Within DFT (PBEsol), Sr2Mg3O5 (Immm) (+1.6% uniaxial strain along [001], other dimensions held) is found to have a calculated band-gap energy of 1.82 eV.
TiCu2 (Fd-3m) was studied in HSEsol, where its electronic density of states near the Fermi level (within about 0.2 eV) equals 0.444 states/eV per atom, its spin polarization around the Fermi energy equals -6.85 % and its largest atomic spin magnetic moment equals 1.674 μ_B.
In₂AuPd (P-3m1, trigonal) was studied in HSE06 hybrid DFT, where its electronic density of states near the Fermi level (within about 0.2 eV) equals 0.374 states/eV per atom, its average Fermi velocity equals 10.16 10⁵ m/s, its G_Hill equals 12.89 GPa, its VRH Young's modulus equals 36.86 GPa, its c11 equals 92.25 GPa and its c12 equals 88.21 GPa.
PtSn₂Se₆ (P-31m, trigonal) ((0001) plane strained biaxially by -0.75%) was studied in r2SCAN+rVV10 (remark: without LO-TO splitting), where its highest Γ-point phonon frequency equals 241 cm^-1.